compound	space group	system	theory	computed gap between filled and empty levels [eV]
tetragonal Hg2GeSiAs4	I-4	Ga_Hg defect (site 1 of 2), 1 out of 8	HSE06 hybrid DFT	0.000